Simulation summary

Formula & Space group & Case & Theory & Remark & Result \\
\hline
CrB-type ZrSi & - & - & PBEsol & - & lowest optical phonon frequency at Γ (imaginary shown as negative) 163.0 cm⁻¹ \\
Zr$_6$NiInGa & No. 174 & - & PBEsol & - & bulk modulus B$_0$ 113 GPa \\
Ta$_2$Ti$_2$GeSi & No. 99 & shear strain of +2.25% between the [110] and [001] directions & r²SCAN & - & lowest optical phonon frequency at Γ (imaginary shown as negative) 76.75 cm⁻¹ \\
K$_5$AuI$_4$ & No. 139 & - & LDA & without LO-TO splitting & highest Γ-point phonon frequency 144 cm⁻¹ \\
antiperovskite La$_3$InO & No. 221 & under 1.5 GPa pressure & r²SCAN & - & DOS near E$_F$ (about ±0.2 eV) 0.575 states/eV per atom \\
CsIF$_2$ & No. 194 & - & vdW-DF3-opt1 & without LO-TO splitting & highest Γ-point phonon frequency 461 cm⁻¹ \\
Ra$_2$ScBiO$_6$ & No. 225 & - & LDA & - & mean atomic volume 15 Å3/atom \\
TiRh$_4$Pt & No. 216 & - & HSE06 & - & computed band-gap energy 0.0 eV \\
CoNiGe$_2$Si$_2$ & No. 166 & - & HSE06 & - & formation energy -0.2 eV atom⁻¹ \\
Ni$_3$Ga$_2$Zn & No. 164 & - & PBEsol & - & mean atomic volume 12 Å3/atom \\
LaTiAs & No. 129 & - & HSE06 & - & computed band-gap energy 0.0 eV \\
Mg$_2$InPN$_4$ & No. 31 & - & r²SCAN & - & a 6.433 Å; lattice parameter b 5.662 Å; c 5.231 Å; crystallographic density D$_x$ 4.365 g/cm^3; avg. NN distance r$_{NN}$ 1.813 Å \\
Ge$_2$As$_2$Te$_5$ & No. 164 & - & r²SCAN & doubtful: it includes the strain energy of another functional's geometry & formation energy 0.0 eV atom⁻¹ \\
InScGaAl2N5 & Cm & - & r²SCAN & - & lowest optical phonon frequency at Γ (imaginary shown as negative) 104.8 cm⁻¹; one-third of the trace of the high-frequency dielectric tensor 5.488; mean long-wavelength refractive index 2.343 \\
SrRhAs & No. 194 & - & r²SCAN & - & DOS near E$_F$ (about ±0.2 eV) 0.906 states/eV per atom; direction-averaged ω$_p$ 5.199 eV; ab-plane unscreened plasma frequency 6.249 eV; bare c-axis plasma frequency ω$_p$,c 1.732 eV; direction-averaged ρλ 9.642 10⁻¹⁶ Ω m²; (ρλ)_ab 6.798 10⁻¹⁶ Ω m² \\
Mg$_3$ZnSe$_4$ & No. 123 & - & PBEsol & - & formation energy -1.0 eV atom⁻¹ \\
ScIn$_2$N$_3$ & No. 164 & ε$_{biax}$ = -2.25% in the (0001) plane & PBEsol & - & mean atomic volume 12 Å3/atom \\
Hf$_3$Fe$_2$Ni & No. 123 & ε_[100] = +1%, uniaxial & r²SCAN & - & mean atomic volume 15 Å3/atom \\
GeSi$_3$ & No. 160 & ε$_{biax}$ = +0.8% in the (0001) plane & vdW-DF3-opt1 & - & mean atomic volume 21 Å3/atom \\
Ta$_3$Mo$_5$ & No. 5 & - & EAM (force field) & - & mean atomic volume 16 Å3/atom \\
V$_2$FePd$_5$ & No. 139 & constrained to the Co$_2$FePd$_5$ lattice & BEEF-vdW & - & computed band-gap energy 0.0 eV \\
AuZn$_2$Al$_6$ & No. 189 & - & r2SCAN+rVV10 & - & mean atomic volume 16 Å3/atom \\
In$_4$N$_2$PAs & No. 82 & - & r²SCAN & - & a 5.529 Å; c 10.76 Å; crystallographic density D$_x$ 5.990 g/cm^3; avg. NN distance r$_{NN}$ 2.291 Å; shortest In–neighbor distance in the first coordination shell 2.193 Å; distance from indium to the furthest atom in its first coordination sphere 2.199 Å \\
AuAsSe$_4$ & No. 2 & - & HSE06+D3(BJ) & - & mean atomic volume 27 Å3/atom \\